## sinoite (disilicon dinitride oxide), Crᵢ migration, path: the lowest for long-range travel along one line, charge +2
r²SCAN results
remark: a rival form or path lies close; the supercell may bias an open shell's anisotropy; not checked against measurements
slope of the migration barrier with tensile biaxial strain in the (001) plane: -30 meV/%
slope of the migration barrier with tensile strain under uniaxial stress along [100]: -9 meV/%